Calculated properties

formula; system; functional; remark; result
CH3O* adlayer on HfSi(210) (Si termination, b < c < a); 1.07 nm² cell; optB88-vdW//rev-vdW-DF2; "not checked against measurements; the surface itself rearranges; at best metastable in rev-vdW-DF2"; ΔEf per adsorbate at θ = 10.3 nm⁻² (ref. CH4(g), H2O(g), H2(g)) 0.05 eV
an adlayer of BH on W(110); 1.14 nm² cell; RPBE//rev-vdW-DF2; -; "E_form per adsorbate (mean, 0.9 nm⁻², reference states BH3(g), H2(g)) -1.70 eV; E_form per adsorbate (mean, 5.3 nm⁻², reference states BH3(g), H2(g)) -1.83 eV; E_form per adsorbate (mean, 7.9 nm⁻², reference states BH3(g), H2(g)) -1.77 eV; E_form per adsorbate (mean, 14.1 nm⁻², reference states BH3(g), H2(g)) -1.70 eV; E_form per adsorbate (mean, 16.7 nm⁻², reference states BH3(g), H2(g)) -1.54 eV; E_form per adsorbate (mean, 19.3 nm⁻², reference states BH3(g), H2(g)) -1.39 eV"